According to r2SCAN, V6PdPtSiGe3 (Pm) has a density of 8.502 g/cm³, a mean distance to the nearest neighbour of 2.497 Å, a lattice constant a of 5.294 Å, a lattice constant b of 4.101 Å, a lattice constant c of 7.693 Å and a β of the conventional cell of 94.02 °.